Calculated properties

Q: What does HISS give for indium on the hafnium site near the interface of a-HfO2 on a-In3GaZn2O8 (0.7 Å deep in the a-HfO2 layer measured from interface 2, bonded to 8 O) (remark: one site in one model; a metastable level in HSE06; the same calculation in HSE06 missed its lab check)?
A: The Fermi level above the amorphous In3GaZn2O8 VBM at which charge states 0 and -1 have equal formation energy is 1.49 eV.

Task: estimate the r2SCAN with half a core hole result for an O atom (neighbours Zn at 1.90 Å (which has 4 O), Zn at 1.93 Å (4 O), In at 2.14 Å (5 O)) in amorphous In-Ga-Zn-O (In:Ga:Zn = 1:1:2) (pristine, quenched model 5, 1 eV broadening, energies calibrated against the measured ZnO peak) (remark: such values missed their lab check; a learned potential made the glass).
Answer: onset energy of the oxygen K-edge NEXAFS spectrum at the 0.25 Mb level 530.99 eV, O K-edge XAS centroid (528–548 eV) 538.41 eV, 1st peak energy in O K-XANES (of 2 peaks) 534.0 eV and O K-edge photoabsorption peak location (no. 2 of 2) 537.6 eV

Q: What does HSE06-D3(BJ)//r2SCAN+rVV10 with a ωB97M-V cluster correction give for the etch step (*Si)GeH2Cl + H(g) → *Si• + GeH3Cl(g) (H• breaking the last Ge-Si back bond, from the Ge side) on Si(111), with one H on each top Si atom (1.15 nm² cell) (remark: not checked against measurements)?
A: The ΔE_rxn with reactants and products at infinite separation is -0.66 eV, the ΔE_rxn from isolated reactants to adsorbed products (before desorption) is -0.95 eV and the desorption energy E_des of the volatile product is 0.29 eV.

Task: estimate the r2SCAN result for the 13 O atoms (those within 4 Å of the defect) at interstitial H (charge -1; as H on metal; nearest metals In at 1.8 Å, In at 1.9 Å, Ga at 2.9 Å, Ga at 3.0 Å and Ga at 3.1 Å) in amorphous In-Ga-Zn-O (In:Ga:Zn = 3:2:1) (remark: not checked against measurements; a learned potential made the glass; usually not the lowest form at this charge; includes a lasting rearrangement of the glass; without the cell's charged background, about 0.2 eV higher per unit of positive charge).
Answer: site-averaged initial-state O 1s CLBE shift relative to the same sites without the defect -0.04 eV

Task: estimate the r2SCAN+rVV10 result for (0001)-oriented wurtzite ZnO between short-circuited carbon-terminated TaC(111) electrodes (tFE = 8 cation layers, B1-TaC strained to the FE lattice, abrupt monodomain model, layer 1 at the interface P points away from) (remark: not checked against measurements).
Answer: out-of-plane polar shift between the cation and anion sublattices at cation layer 1 0.63 Å, out-of-plane polar shift between the cation and anion sublattices at cation layer 2 0.69 Å, out-of-plane polar shift between the cation and anion sublattices at cation layer 3 0.67 Å, out-of-plane polar shift between the cation and anion sublattices at cation layer 4 0.67 Å, out-of-plane polar shift between the cation and anion sublattices at cation layer 5 0.66 Å and out-of-plane polar shift between the cation and anion sublattices at cation layer 6 0.66 Å

Q: What does r2SCAN give for an argon interstitial defect in OsAl intermetallic (Pm-3m) (preferred site, Ar with 4 Al and 2 Os as neighbors, host Os displaced from regular lattice positions)?
A: The d_min(Ar-Al) is 2.25 Å, the d_min(Ar-Os) is 2.26 Å and the distance from Ar to the nearest ideal Os lattice site (vacant) is 1.54 Å.

Task: estimate the result of a mean-field microkinetic model on optB88-vdW//rev-vdW-DF2 (worse than guessing on published processes) for the Ir(acac)3–O2–H2 thermal ALD process for Ir on Ir(211) (doses: 10 Pa for 2 s then 100 Pa for 10 s then 100 Pa for 10 s, with 5 s purges, acac: acetylacetonate) (remark: this model missed its lab check; every site acts as a step edge in the model; the model has no sink for the precursor's carbon, so any that stays limits growth).
Answer: T_low of the atomic layer deposition window, scanned from 50 to 400 °C 175 °C

Q: What does PBEsol on HSE06 geometries give for a vacancy–titanium defect pair (V_Si–Ti_Hf) in HfSiO4 (I4_1/amd) (charge -1, spin 1/2, about C2v symmetry, nucleus: O with 1 O at 1.31 Å and 2 Hf at 2.14 to 2.81 Å, with the most spin, mean of 2 alike) (remark: the sign means little, as η is near 1)?
A: The electric quadrupole interaction constant eQV_zz/h of O-17 is -13.5 MHz.

Q: What does r2SCAN-D4//ωB97X-D3(BJ) give for the reactant complex of the gas-phase abstraction ScBr3 + SiCl3 → ScBr2 + SiBrCl3 (doublet) (remark: not checked against measurements)?
A: The ΔH(298 K) relative to separated reactants is -70.1 kJ mol⁻¹.

Task: estimate the r2SCAN-D4//ωB97X-D3(BJ) result for the gas-phase conversion of Ti(OH)2Cl2 to Ti(OH)3Cl via protonolysis by H2O with release of HCl (remark: the same calculation in ωB97M-V missed its lab check on activation energies; the saddle lies below the separated products).
Answer: singlet TS enthalpy relative to isolated reactants (T = 298 K) 12.5 kJ mol⁻¹

Task: estimate the r2SCAN ΔSCF on r2SCAN+rVV10 geometries result for a surface Al atom (bonded to F and 3 N; 1.7 Å below the adsorbate-free surface's top heavy atom; one of 2 alike) beside intact adsorbed WF6 on AlN(0001), with three F for every four top Al atoms (coverage 1.00 per nm²) (remark: its lab check passed, but had no case like this; the slab has an unscreened polarization field; the slab's own field lowers the top's lines by roughly 0.55 eV against the substrate's; a bond of the surface opens).
Answer: EB(Al 2p3/2) − EB(substrate Al 2p3/2) -0.34 eV and Al 2p3/2 core-level shift excluding final-state screening, relative to the same line of the substrate -0.77 eV

Q: What does LAK on r2SCAN geometries give for a Zn atom (bonded to 4 O; 3.86 Å from the defect) at an O vacancy (charge +2; the missing O was bonded to 1 In and 3 Zn; nearest metals Zn at 1.9 Å, Zn at 2.3 Å, In at 2.3 Å, Zn at 2.6 Å and Zn at 2.9 Å) in non-crystalline In-Zn oxide of metal composition In:Zn = 1:2 (remark: such values missed their lab check; a learned potential made the glass)?
A: The nuclear quadrupole coupling constant C_Q of ⁶⁷Zn is 22.0 MHz.

Task: estimate the HSE06 ΔSCF on r2SCAN+rVV10 geometries result for an N atom (in C4H13N2Si; bonded to 2 C and Si) of the adsorbed product of the step N-SiH2(NEt2)* + NH2 → N-SiH(NH2)(NEt2)* + H (earlier: SiH2(NEt2)2 binds at N-H and loses NEt2 as HNEt2) on β-Si3N4 (0001) with surface densities of 6.0 nm⁻² for NH2 and 6.0 nm⁻² for NH (adsorbed at an areal density of 0.67/nm²) (remark: its lab check passed, but had no case like this; the product may have lower forms).
Answer: N 1s BE (vs. E_vac of the adsorbate-free surface, one-point calibration to experiment) 402.52 eV and EB(N 1s) − EB(substrate N 1s) 2.09 eV

Q: What does G0W0@ωB97X-D3(BJ)//ωB97X-D3(BJ) give for gaseous Mo(dmae) (name: (2-dimethylaminoethoxo)molybdenum) (remark: not checked against measurements)?
A: The ionisation energy of occupied level 13, counted from the highest, degenerate levels grouped is 13.9 eV, the ionisation energy of occupied level 14, counted from the highest, degenerate levels grouped is 14.6 eV, the ionisation energy of occupied level 15, counted from the highest, degenerate levels grouped is 14.8 eV, the ionisation energy of occupied level 16, counted from the highest, degenerate levels grouped is 15.3 eV, the ionisation energy of occupied level 17, counted from the highest, degenerate levels grouped is 16.3 eV and the ionisation energy of occupied level 18, counted from the highest, degenerate levels grouped is 17.0 eV.

Q: What does r2SCAN+rVV10 give for a 6-layer stack of WS2 in AbA BcB CaC AbA CaC AbA stacking (stacking sequence read from the bottom up, capital letters denote anions)?
A: The lattice constant set equal to that of the freestanding monolayer is 3.173 Å, the Δφ (electrostatic potential in vacuum, above minus below) is -162.9 mV and the P_2D (out of plane, positive upward) is -1.442 pC/m.

Q: What does PBEsol give for bulk diffusion of Mo in fcc Rh (remark: the same calculation in r2SCAN missed its lab check)?
A: The overall diffusion activation energy (migration plus any defect formation) is 4.23 eV.

Task: estimate the r2SCAN result for a Zn atom (bonded to 4 O; 3.23 Å from the defect) at interstitial H (charge -1; as H on metal; nearest metals Zn at 1.6 Å, Ga at 2.6 Å, Zn at 2.7 Å, Zn at 3.0 Å and Ga at 3.0 Å) in non-crystalline Ga-Zn oxide of metal composition Ga:Zn = 1:5 (remark: such values missed their lab check; a learned potential made the glass; usually not the lowest form at this charge; includes a lasting rearrangement of the glass).
Answer: nuclear quadrupole coupling constant C_Q of ⁶⁷Zn 22.8 MHz and asymmetry ηQ of the quadrupole coupling tensor 0.86

Q: What does r2SCAN give for an O atom (neighbours Ga at 1.90 Å (which has 4 O), Zn at 1.94 Å (4 O), Ga at 2.13 Å (5 O), Ga at 2.30 Å (4 O); 2.84 Å from the defect) at an O vacancy with one H 2.7 Å away (charge 0; as H on metal; the missing O was bonded to 1 In, 1 Ga and 2 Zn; the metals nearest to the vacant site are Ga at 1.7 Å, In at 2.0 Å, Zn at 2.8 Å, Zn at 3.0 Å and Zn at 3.0 Å) in amorphous In-Ga-Zn-O (In:Ga:Zn = 3:1:2) (remark: a learned potential made the glass; it may ionize in a larger cell; this form is never the stable one in HSE06)?
A: The s-projected atomic spin population (PAW sphere) is 0.004 electrons and the l = 1 projected spin population in the atom's PAW augmentation sphere is 0.056 electrons.

Q: What does r2SCAN+rVV10 give for a gain peak (mostly the O-H stretch of hydrogen-bonded OH bonded to Si) in the infrared difference spectrum (after less before, reacting groups only, field normal to the surface, 20 cm-1 line width) of the step O-Hf(C5H5)(OH)2* + H2O → O-Hf(OH)3* + CpH (earlier: HfCp(NMe2)3 binds at O-H and loses NMe2 as HNMe2, then H2O replaces the grafted group's NMe2 with OH, releasing HNMe2 (twice)) on (101)-oriented alpha-cristobalite SiO2 with 4.9 Q3 Si-OH surface sites per nm² (cell area 1.6 nm²) (remark: not checked against measurements; the product may have lower forms)?
A: The IR band strength gained per cell, quoted for a single line with the same peak height is 440 km/mol.

Q: What does r2SCAN+rVV10//rev-vdW-DF2 give for H2O on (CH3)3CN-precovered Mo(110) (2.9 (CH3)3CN/nm²) (surface cell area 1.75 nm²) (remark: the same calculation in rev-vdW-DF2 missed its lab check on clean surfaces; the clean surface's cell may differ in width)?
A: The weakening of adsorption relative to the clean surface (positive if weaker) is 0.22 eV.

Q: What does RPBE give for the gallium antimonide GaSb (F-43m) (sheared along [11-2] on (111), cell otherwise free to relax) (remark: the same calculation in r2SCAN missed its lab check)?
A: The theoretical shear strength at the first true-stress peak is 3.39 GPa.

Task: estimate the r2SCAN+rVV10 result for the reaction WCl5 → WCl4* + Cl* (dissociative adsorption) on Co(0001) clean surface (0.84 nm² surface cell).
Answer: net charge of the reacting Co atom from Bader analysis of the transition state 0.14 e, net charge of the reacting W atom from Bader analysis of the transition state 1.57 e and net charge of the reacting Cl atom from Bader analysis of the transition state -0.57 e

Task: estimate the r2SCAN+rVV10 result for perovskite (BaTiO3)_8 containing 3 Ba-site Nd and 3 Ti-site Al (one SQS realization, zero-stress geometry, s.g. P1) (remark: not checked against measurements).
Answer: ECoN(Nd) 11.1, largest deviation of Nd from its ideal lattice site 0.20 Å, average distance from Ti to its bonded neighbors 1.956 Å, min. Ti bond length 1.896 Å, ECoN(Ti) 6 and largest deviation of Ti from its ideal lattice site 0.07 Å

Task: estimate the r2SCAN result for oxygen vacancy with incorporated fluorine near the interface between amorphous ZrO2 and the amorphous Al2O3 beneath it (a-ZrO2 side of interface 1, d = 1.8 Å) (remark: one site in one model; not checked against measurements).
Answer: E_bind of F (isolated-atom reference, positive = stable against loss of the atom), same charge +1 with and without the atom 6.57 eV and dissociation energy for release of a free F atom, EF = E_CBM of a-ZrO2 6.36 eV